crystal	symmetry	theory	result
Cr$_{7}$Si	I4/mmm, No. 139	MACE-MPA-0 (machine-learned potential)	VRH shear modulus G 105.9 GPa; Young's modulus (Voigt–Reuss–Hill average) 272.3 GPa; C$_{11}$ 351.7 GPa; C$_{12}$ 156.6 GPa; C$_{13}$ 132.9 GPa; C$_{33}$ 357.1 GPa
Zn2GaBiO6	R3	GGA-PBEsol	ΔH$_{f}$ -1.38 eV atom⁻¹
ZnAlSbS	R3m, No. 160	PET-OMat-S (machine-learned potential)	volume per atom 25.4 Å³/atom
ordered Zn$_{0.75}$Hg$_{0.25}$S$_{0.25}$Se$_{0.75}$	Pm, No. 6	GGA-PBEsol	softest optical mode frequency at q = 0 (negative if unstable) 24.45 cm-1; absorption edge at α = 10 μm⁻¹ 2.303 eV; optical reflectance for 589 nm light 26.80 %; n at 589 nm 3.095; k (589 nm) 0.379; n at 193 nm 2.150